Computed values

- orthorhombic Na5InO4 [Pmmn]: MACE-MPA-0 (machine-learned potential) energy of formation -1.52 eV per atom
- hexagonal RhPdAs [P-62m]: r²SCAN+D3(BJ) energy of formation -0.52 eV per atom